| Formula | Case | Functional | Remark | Result |
|---|---|---|---|---|
| Si(111), with one H on each top Si atom, after adsorbing 10.4 H per nm² | reaction 1/2 H2(g) → H(surface), 1.15 nm² cell | RPBE//r2SCAN+rVV10 | r2SCAN+rVV10 missed its lab check on metals; a rebuilt layer, which a real surface needn't reach | mean differential reaction energy over the range from zero to this coverage 0.10 eV; avg. reaction energy, initial coverage 6.9 nm⁻², final coverage as stated -0.12 eV |
| Cu(100) surface carrying 1.0 adsorbed chlorine atoms per nm², with no termination before adsorption | reaction Cl(g) → Cl(surface), surface unit cell of 1.01 nm² | rev-vdW-DF2//r2SCAN+rVV10 | r2SCAN+rVV10 missed its lab check | mean differential reaction energy over the range from zero to this coverage -3.49 eV |
| fluorine-modified α-MoO$_3$(010) (10.8 O/nm² of the bare surface replaced, each by 2 F) | reaction O(surface) + F2(g) → 2 F(surface) + 1/2 O2(g), surface unit cell of 1.29 nm² | r2SCAN+rVV10 | not checked against measurements; a rebuilt layer, which a real surface needn't reach; the slab may be too thin | mean differential reaction energy over the range from zero to this coverage -3.64 eV |
| hydroxylated monoclinic ZrO$_2$($\bar{1}$11), with 4.5 bridging OH per nm², after replacing 0.8 OH per nm² by F | reaction OH(surface) + 1/2 F2(g) → F(surface) + 1/2 O2(g) + 1/2 H2(g), surface unit cell of 1.33 nm² | rev-vdW-DF2//r2SCAN+rVV10 | not checked against measurements | mean differential reaction energy over the range from zero to this coverage -0.84 eV |